H interstitial near the o-Hf<sub>0.5</sub>Zr<sub>0.5</sub>O<sub>2</sub>(100)/a-Al<sub>2</sub>O<sub>3</sub> interface, 0.9 Å into the orthorhombic Hf0.5Zr0.5O2 from interface 2, bonded to 1 O at charge +1, bonded to 1 Al + 1 Hf + 1 Zr at charge -1 | r2SCAN meta-GGA (remark: one site in one model; the H stays a proton, with its electrons on the stack's own atoms; the same calculation in HSE06 missed its lab check) | effective Hubbard correlation energy U of the defect at charge 0 -2.66 eV
substitutional gallium (Ga_Si) near the interface in an amorphous SiO<sub>2</sub>-on-InGaZnO<sub>4</sub> stack, both layers amorphous, 1.0 Å into the amorphous SiO2 from interface 2, at a site bonded to 4 O | HISS (remark: one site in one model; involves a charge at which the stack's own anions bond to each other; the same calculation in HSE06 missed its lab check) | effective Hubbard correlation energy U of the defect at charge 0 -0.96 eV
V_Ga near the interface of Si<sub>3</sub>N<sub>4</sub> on polar Al<sub>0.25</sub>Ga<sub>0.75</sub>N surfaces, 3.9 Å into the Al0.25Ga0.75N from interface 2, the N face, (000-1), of Al0.25Ga0.75N against Si3N4, at a site bonded to 4 N | HSE06 hybrid DFT (remark: one site in one model; the defect moves or rebonds away from this site; this method missed its lab check) | effective Hubbard correlation energy U of the defect at charge +3 0.93 eV | effective Hubbard correlation energy U of the defect at charge +2 -0.38 eV | effective Hubbard correlation energy U of the defect at charge +1 0.30 eV
interstitial-type In defect near the boundary of non-crystalline HfO<sub>2</sub> on non-crystalline In<sub>3</sub>GaZn<sub>2</sub>O<sub>8</sub>, 1.0 Å into the amorphous HfO2 from interface 1, bonded to 4 O at charge +3, bonded to 1 In + 3 O at charge +1 | HSE06 hybrid DFT (remark: one site in one model; includes a wider rearrangement of the stack; not converged with the cell's size; this method missed its lab check) | effective Hubbard correlation energy U of the defect at charge +2 -0.81 eV
V_Ga near the interface of SiO<sub>2</sub> on polar Al<sub>0.25</sub>Ga<sub>0.75</sub>N surfaces, 3.9 Å into the Al0.25Ga0.75N from interface 2, the N face, (000-1), of Al0.25Ga0.75N against SiO2, at a site bonded to 4 N | TASK (remark: one site in one model; the defect moves or rebonds away from this site; not converged with the cell's size; a broken-symmetry spin state; the same calculation in HSE06 missed its lab check) | effective Hubbard correlation energy U of the defect at charge +2 0.33 eV
interstitial H defect in the near-interface region of an amorphous Al<sub>2</sub>O<sub>3</sub>/bixbyite In<sub>2</sub>O<sub>3</sub>(001) stack, 1.2 Å into the amorphous Al2O3 from interface 1, bonded to 1 O at charge +1, bonded to 2 In at charge -1 | TASK (remark: one site in one model; its depth differs with its charge; the same calculation in HSE06 missed its lab check) | effective Hubbard correlation energy U of the defect at charge 0 -4.23 eV
V_Ga near the interface of pseudomorphic Al<sub>0.25</sub>Ga<sub>0.75</sub>N on GaN(0001), 6.1 Å into the Al0.25Ga0.75N from interface 2, the N face, (000-1), of GaN against Al0.25Ga0.75N, at a site bonded to 4 N | HSE06 hybrid DFT (remark: one site in one model; the defect moves or rebonds away from this site; includes a wider rearrangement of the stack; a broken-symmetry spin state; this method missed its lab check) | effective Hubbard correlation energy U of the defect at charge +1 0.04 eV
interstitial oxygen in amorphous InGaZnO<sub>4</sub>, at a site where it rests at charge 0 as a peroxide ion, with O bonded to Ga at 2.04 Å, Zn at 2.16 Å, In at 2.27 Å, and O bonded to Ga at 2.06 Å, Ga at 2.15 Å, In at 2.42 Å | HSE06 hybrid DFT (remark: a learned potential made the glass; not checked against measurements, and a related check on crystals missed; a single hole may be bound too weakly; one site in one model; includes a lasting rearrangement of the glass; a lower form of another sort isn't counted) | effective correlation energy U_eff -0.93 eV
Si vacancy near the SiO<sub>2</sub>/4H-SiC(1-100) interface, 0.2 Å into the 4H-SiC from interface 2, at a site bonded to 3 C + 1 O | TASK (remark: one site in one model; the defect moves or rebonds away from this site; the same calculation in HSE06 missed its lab check) | effective Hubbard correlation energy U of the defect at charge +1 0.56 eV
V_In near the In<sub>0.5</sub>Ga<sub>0.5</sub>As/InP(001) interface, with the In<sub>0.5</sub>Ga<sub>0.5</sub>As pseudomorphic, 2.2 Å into the In0.5Ga0.5As from interface 1, at a site bonded to 4 As | HISS (remark: one site in one model; the defect moves or rebonds away from this site; not converged with the cell's size; the same calculation in HSE06 missed its lab check) | effective Hubbard correlation energy U of the defect at charge +1 1.16 eV
Si_Ga defect near the interface of SiO<sub>2</sub> with the polar faces of GaN, 3.3 Å into the GaN from interface 1, the Ga face, (0001), of GaN against SiO2, at a site bonded to 4 N | HSE06 hybrid DFT (remark: one site in one model; this method missed its lab check) | effective Hubbard correlation energy U of the defect at charge 0 0.66 eV
V_As near the Al<sub>0.25</sub>Ga<sub>0.75</sub>As/GaAs(001) interface, with the Al<sub>0.25</sub>Ga<sub>0.75</sub>As pseudomorphic, 9.2 Å into the GaAs from interface 1, at a site bonded to 4 Ga | HISS (remark: one site in one model; the same calculation in HSE06 missed its lab check) | effective Hubbard correlation energy U of the defect at charge +2 -0.20 eV | effective Hubbard correlation energy U of the defect at charge +1 0.93 eV | effective Hubbard correlation energy U of the defect at charge 0 -0.09 eV
interstitial-type H defect near the boundary of non-crystalline Y<sub>2</sub>O<sub>3</sub> on non-crystalline SiO<sub>2</sub>, 3.9 Å into the amorphous SiO2 from interface 1, bonded to 1 O at charge +1, bonded to 1 Si at charge -1 | r2SCAN meta-GGA (remark: one site in one model; its depth differs with its charge; the same calculation in HSE06 missed its lab check) | effective Hubbard correlation energy U of the defect at charge 0 -1.51 eV
interstitial-type O defect near the boundary of non-crystalline HfO<sub>2</sub> on non-crystalline InGaZnO<sub>4</sub>, 5.5 Å into the amorphous HfO2 from interface 2, bonded to 2 Hf + 1 O at charge +2, bonded to 3 Hf at charge -2 | HSE06 hybrid DFT (remark: one site in one model; the defect moves or rebonds away from this site; its depth differs with its charge; this method missed its lab check) | effective Hubbard correlation energy U of the defect at charge +1 -0.31 eV | effective Hubbard correlation energy U of the defect at charge 0 1.16 eV
interface-adjacent H interstitial in the Al<sub>2</sub>O<sub>3</sub>/Al<sub>0.25</sub>Ga<sub>0.75</sub>N(0001) heterostructure, 5.1 Å into the amorphous Al2O3 from interface 1, the Ga face, (0001), of Al0.25Ga0.75N against Al2O3, bonded to 1 O at charge +1, bonded to 2 Al at charge -1 | HISS (remark: one site in one model; the H stays a proton, with its electrons on the stack's own atoms; its depth differs with its charge; the same calculation in HSE06 missed its lab check) | effective Hubbard correlation energy U of the defect at charge 0 -3.64 eV
interstitial-type H defect near the boundary of non-crystalline HfO<sub>2</sub> on non-crystalline SiO<sub>2</sub>, 4.0 Å into the amorphous HfO2 from interface 1, bonded to 1 O at charge +2, bonded to 3 Hf at charge -1 | HISS (remark: one site in one model; the H stays a proton, with its electrons on the stack's own atoms; not converged with the cell's size; the same calculation in HSE06 missed its lab check) | effective Hubbard correlation energy U of the defect at charge +1 5.75 eV